[r2SCAN meta-GGA] Pd-Pt-Cu-In compound PdPtCuIn in Pmmm (remark: metallic, and in good metals electrons carry most of the heat): bulk over shear modulus = 2.62, longitudinal sound speed = 4.45 km/s, transverse sound speed = 2.24 km/s, mean sound speed = 2.51 km/s, Debye temperature = 301 K, minimum lattice thermal conductivity = 0.81 W/(m K)